Calculated properties

According to r2SCAN on HSE06 geometries, vanadium replacing Si in 4H-SiC (4H polytype, charge 0, spin 1/2, on the quasi-cubic site of Si, about Cs symmetry, nucleus: Si with 4 C at 1.87 to 1.90 Å, 3.07 Å from the atom with the most spin, mean of 2 alike) has a net spin within the atom's Voronoi cell of 0.008 electrons.
At the HSE06 level, In replacing Hf in HfO2 (No. 29) (charge 0, spin 1/2, about C1 symmetry, nucleus: Hf with 7 O at 2.04 to 2.22 Å, 2.04 Å from the atom with the most spin) (remark: a lower, rearranged state exists; the electron may be partly the host's own) shows a net spin within the atom's Voronoi cell of -0.019 electrons, a s contribution to the site's PAW-sphere spin magnetisation of -0.001 electrons, a PAW-sphere p spin population of the atom of -0.001 electrons and an integrated d spin density inside the atomic PAW sphere of -0.019 electrons.